Computed values

| formula | space group | case | functional | remark | result |
|---|---|---|---|---|---|
| MgCd3Hg3S7 | P1 | Cu substituting for Cd (site 1 of 3), 1 in 6 | GGA-PBEsol | doubtful: the moment doesn't fit the electron count, so bands are partly filled on this k-mesh | net μ_spin per cell 0.533 Bohr magnetons; maximum atom-resolved spin moment 0.156 Bohr magnetons |
| InGa₃PSb₃ (010) surface | #1 | 10.7 Å slab | HSE | - | theoretical minimum vertical band gap 1.204 eV |